Calculated properties

* single In adatom on free-standing graphene containing a reconstructed V2(555-777) divacancy: rev-vdW-DF2 on r2SCAN+rVV10 geometries (remark: not checked against measurements) penetration barrier through the sheet from the landing site 7.40 eV
* O in place of one Co atom 4.3 Å below the Co/Si-terminated CoSi(100) surface, O relaxes off the site: RPBE on rescaled rev-vdW-DF2 geometries (remark: the same calculation in rev-vdW-DF2 missed its lab check on pure metals; the clean slab may be magnetic) substitution energy E_sub with μ_O = E(H2O) − E(H2) in the gas phase and μ_Co from FM bulk Co 3.43 eV
* near-surface diffusion of atomic B into the Mo(110) slab, B areal density 1.8 nm⁻², from the energetically preferred site in the top 2.15 Å to that 2.15–4.3 Å below the surface: r2SCAN+rVV10 + harmonic transition-state theory on rescaled rev-vdW-DF2 geometries and vibrations (remark: not checked against measurements) lg(k/s⁻¹) at 200 °C -7.3, lg(k/s⁻¹) at 300 °C -3.7, lg(k/s⁻¹) at 400 °C -1.1
* α-Al2O3 (space group R-3c), C on Al's site next to a vacancy of Al, charge +2, spin 2, about C1 symmetry: DD-PBE0 on HSE06 geometries (remark: the ground state is unsure) total aluminum spin population -0.07 electrons, total carbon spin population 0.00 electrons, total oxygen spin population 4.07 electrons
* Si(100)-(2×1), with one H on each dimer atom, tricarbonyl(1,3-cyclohexadiene)ruthenium adsorbed, 1.18 nm² cell: r2SCAN+rVV10 (remark: not checked against measurements) non-dissociative adsorption energy (negative if bound) -0.48 eV
* 4H-carborundum, Cl at the C position (Cl_C), 4H polytype, charge +2, spin 1/2, on the hexagonal site of C, about Cs symmetry, nucleus: C with 4 Si at 1.88 to 1.89 Å, 4.38 Å from the atom with the most spin, mean of 3 alike: hybrid DFT (HSE06) ¹³C hyperfine tensor eigenvalue with the smallest absolute value 21.9 MHz, ¹³C hyperfine principal value A2 (intermediate in magnitude) 22.0 MHz, largest-magnitude principal value of the ¹³C hyperfine tensor 25.7 MHz, core spin-polarisation contribution to the ¹³C Fermi contact term -0.70 MHz
* OH-terminated amorphous SiO2 (4.1 OH nm⁻²), F atom (bonded to B; accepting 2 H bonds from O) of intact adsorbed BF3, surface coverage 0.69 nm⁻²: HSE06 ΔSCF on r2SCAN+rVV10 geometries (remark: its lab check passed, but had no case like this; one small patch, and a learned potential made the glass; the surface is metastable, as it has a lower form; at best metastable, as a reacted form is lower) F 1s BE (vs. E_vac of the adsorbate-free surface, one-point calibration to experiment) 692.37 eV
* bare W(110), reaction Ta(NMe2)5 → Ta(NMe2)4* + NMe2* (Ta(NMe2)5 = pentakis(dimethylamido)tantalum) at a full inhibitor layer of acetylacetone (enol) (bound by Hacac → C5H7O2* + ½ H2; 2.7 per nm²), less one molecule per cell,, 1.48 nm² cell, gas at 10 Pa: transition-state theory on rev-vdW-DF2//r2SCAN+rVV10 (remark: not checked against measurements; a product has no bond to the surface, and might desorb; with estimated vibrations) log10 of the reverse rate constant in s⁻¹ at 250 °C -0.5
* the aqueous cleavage of the Si-N bond of Si(NHSiH3)2F-NHSiH3 (a cluster model of silicon nitride) by water (helped by H3PO4), 3 further explicit waters, etchant at 1 mol/L, associative path: PBE0-D3(BJ)/SMD//B3LYP-D4 (remark: this method missed its lab check; ωB97M-V's Si-N barriers are far below those from measured etch rates) maximum Gibbs energy rise from the reactants or any on- or off-path minimum to a later transition state at 25 °C 58.9 kJ/mol, common logarithm of the transition-state theory (TST) rate per bond per second in 1 molar etchant at 25 °C 2.5
* wurtzite Al0.67Sc0.33N doped with 16.7% B on the cation sites, (0001) epitaxial film, +1% biaxial strain, alloy modeled by one Al24Sc16B8N48 SQS: r2SCAN+rVV10 (remark: not checked against measurements) a 3.250 Å, lattice parameter c 4.812 Å
* gaseous TaCl2I⁺, cation of: dichloroiodotantalum: ωB97M-V//ωB97X-D3(BJ) spin multiplicity of the ground state 2
* NH3-induced splitting of SiF3-OSi(OH)3 (SiO2 model cluster) at its Si–O bond under aqueous conditions, microsolvated by 3 extra waters, 1 mol/L etchant, associative route: LC-ωPBE-D3(BJ)/SMD//B3LYP-D4 (remark: this method missed its lab check) complexation free energy at 25 °C (reactant complex minus separated reactants) 14.2 kJ/mol, Gibbs energy of activation Δ‡G for TS1 measured from the isolated reactants (formation of the Si-N bond, 25 °C) 30.0 kJ/mol, G(first intermediate, adduct) − G(separated reactants) at 25 °C -17.1 kJ/mol, ΔG‡(TS2) with respect to the separated reactants for Si–O bond formation at 25 °C 10.4 kJ/mol, Gibbs energy ΔG of the 2nd intermediate (addition complex) relative to the infinitely separated reactants at 25 °C -16.3 kJ/mol, Gibbs free energy of the third intermediate (adduct) relative to the separated reactants at 25 °C 12.7 kJ/mol
* the first intermediate in the aqueous cleavage of the Ga-O bond of Ga(OH)2(H2O)-OSn(OH)3 (a cluster model of an oxide of In, Ga, Zn or Sn, such as IGZO or ITO) by oxalic acid, 3 further explicit waters, etchant at 1 mol/L, a path on which the metal first binds the new group; at this point: with the bond whole and a new group other than water on the metal: B3LYP-D4/C-PCM Ga–O_LG distance (LG: leaving group) 1.922 Å
* indium gallium zinc oxide (space group P2/m, monoclinic), Hf-Zn pair (Hf_In–Zn_Ga), Ga and Zn ordered in rows, charge 0, on the In site with 6 O at 2.17 to 2.23 Å, atom: O with 3 Zn at 1.96 to 2.00 Å and 1 Hf at 2.22 Å, 2.0 Å from the defect: HSE06 ΔSCF on r2SCAN geometries (remark: such values missed their lab check) ΔEB(O 1s) relative to the same site in the perfect lattice -0.47 eV, ΔEB(O 1s) relative to the perfect-crystal O site average -0.41 eV
* one N atom replacing one O atom in amorphous In-Ga oxide (In:Ga atomic ratio 2:1): DD-PBE0 (remark: a learned potential made the glass; not checked against measurements, and a related check on crystals missed; the sites that gave a value needn't be typical) site-to-site spread (1σ) in the reaction energy of filling V_O from ½N2 (empty q = 0, filled q = -1, EF at the CBM) 0.66 eV, site-to-site spread (1σ) in the reaction energy of filling V_O from ½N2 (empty q = +2, filled q = -1, EF at the CBM) 0.69 eV
* ZrO2 (polar orthorhombic Pca2₁) doped with Co on 3.12% of the cation sublattice and charge-balanced by vacancies on 1.56% of O sites, zero stress, single Zr31CoO63 SQS cell, homogeneous polarization switching with polar and spacer layers interchanged: DFT (PBEsol) (remark: not checked against measurements) energy barrier to polarisation reversal, ΔEb 40.9 meV per formula unit, energy of the switched state referenced to the as-built state, dopants staying on the same sites 20.8 meV per formula unit, Psp (half the switching charge along c) 50.6 μC cm⁻²
* low-k organosilicate glass (SiCOH) with a 2:3 CH3:Si ratio (Si27C18O45H54 supercell), reaction Si-CH3 + HF → Si-F + CH4 of one molecule with one Si-CH3 bond, site selected as typical, Si–C distance 1.84 Å, first shell of 3 O and 1 C for the attacked Si, 3 H and 1 Si for the leaving C, Si–C–neighbor angles 110°, 111°, 111°: transition-state theory on r2SCAN+rVV10 (remark: not checked against measurements; the glass is a bond-switching model; no tunnelling or back reaction) lg A at 25 °C (prefactor A in s⁻¹, incl. ZPVE contribution) 13.6, intrinsic rate constant at 400 °C with the molecule in place at the bond (log10 of the value in s⁻¹) -1.3, log10 of the reaction rate per bond in s⁻¹ at 400 °C, in equilibrium with the gas at 1 bar -4.9, lg A at 400 °C (prefactor A in s⁻¹, incl. ZPVE contribution) 12.7, intrinsic rate constant at 900 °C with the molecule in place at the bond (log10 of the value in s⁻¹) 4.4, log10 of the reaction rate per bond in s⁻¹ at 900 °C, in equilibrium with the gas at 1 bar -0.4
* gas-phase dissociative ionization e⁻ + SiCl(OMe) → SiCl⁺ + OCH3 + 2 e⁻: CCSD(T)//ωB97X-D3(BJ) (remark: not checked against measurements) thermochemical reaction threshold ΔE(0 K) 12.14 eV
* cleavage of the Si–Si bond in the Si cluster model Si(SiH3)2F-SiH3 by aqueous OH⁻, microsolvated by 3 extra waters, 1 mol/L etchant, associative route: ωB97M-V/C-PCM//B3LYP-D4 (remark: this method missed its lab check; the change with temperature is unreliable; rough, as its top isn't a saddle) common logarithm of the transition-state theory (TST) rate per bond per second in 1 molar etchant at 80 °C 9.2
* amorphous In-Ga oxide (In:Ga = 1:2), O atom (bonded to 3 Ga; 2.33 Å from the defect) at an O vacancy holding two H (charge +2; as one H on metal and a hydroxyl; the missing O was bonded to 4 Ga; nearest metals Ga at 1.8 Å, Ga at 2.0 Å, Ga at 2.2 Å, Ga at 2.2 Å and Ga at 3.3 Å): LAK on r2SCAN geometries (remark: such values missed their lab check; a learned potential made the glass) C_Q (e²qQ/h) of ¹⁷O 6.35 MHz
* amorphous TiO2 surface with an OH density of 4.1 nm⁻², reaction O-H* + Hf(NMe2)4 → O-Hf(NMe2)3* + HNMe2 (Hf(NMe2)4 = tetrakis(dimethylamido)hafnium) at a full inhibitor layer of (dimethylamino)trimethylsilane (bound by SiMe3(NMe2) + H* → SiC3H9* + C2H7N; 3.4 per nm²), less one molecule per cell,, 10 Pa gas pressure, 1.46 nm² cell: transition-state theory on optB88-vdW//r2SCAN+rVV10 (remark: not checked against measurements; one patch of a glass that a learned potential made; with estimated vibrations) log10(net TOF / s⁻¹) at 150 °C, without competing reactions 4.1, log10(net TOF / s⁻¹) at 250 °C, without competing reactions 3.8, log10(net TOF / s⁻¹) at 350 °C, without competing reactions 2.4
* a 6-atom Pt cluster on Cu(111), unreacted with the surface: RPBE (remark: the same calculation in r2SCAN+rVV10 missed its lab check; a larger cell may hold a lower, longer shape) energy of the heaped or upright form less the flat-lying form 1.25 eV
* amorphous Ga2O3, O atom (bonded to 3 Ga; 2.93 Å from the defect) at interstitial H (charge +1; as a hydroxyl; nearest metals Ga at 2.4 Å, Ga at 2.5 Å, Ga at 2.7 Å, Ga at 3.1 Å and Ga at 3.3 Å): LAK on r2SCAN geometries (remark: such values missed their lab check; a learned potential made the glass; includes a lasting rearrangement of the glass) C_Q (e²qQ/h) of ¹⁷O 5.61 MHz
* dissociative ionization of gaseous As(O)H2 by electron impact to give rearranged As(O)H⁺, neutral H and 2 outgoing electrons: PBE0-D3(BJ)//ωB97X-D3(BJ) (remark: not checked against measurements) thermochemical reaction threshold ΔE(0 K) 9.89 eV